{"compound": "tetragonal Nb5Pd4Au6", "space_group": "P42/n, #86", "system": "(1 1 0) face", "method": "r2SCAN", "work function [eV]": 4.53}
{"compound": "rhombohedral ThHfN2", "space_group": "R-3m, #166", "system": "(10-17) face", "method": "r2SCAN", "work function [eV]": 2.39}
{"compound": "orthorhombic ScCoSi", "space_group": "Pnma, #62", "system": "(2 0 1) face", "method": "r2SCAN", "work function [eV]": 3.83}
{"compound": "hexagonal BaGe3", "space_group": "P63/mmc, #194", "system": "(11-22) face", "method": "r2SCAN+rVV10", "work function [eV]": 3.57}
{"compound": "orthorhombic Zr3InN", "space_group": "Cmcm, #63", "system": "(0 1 1) face", "method": "r2SCAN", "work function [eV]": 3.63}
{"compound": "monoclinic TiV2N3", "space_group": "C2/m, #12", "system": "(1 0 -1) face", "method": "r2SCAN", "work function [eV]": 3.11}
{"compound": "cubic ZrCu4Zn", "space_group": "F-43m, #216", "system": "(1 0 0) face", "method": "r2SCAN", "work function [eV]": 4.68}
{"compound": "tetragonal HfGa2Al", "space_group": "P4/mmm, #123", "system": "(1 1 1) face", "method": "r2SCAN", "work function [eV]": 4.30}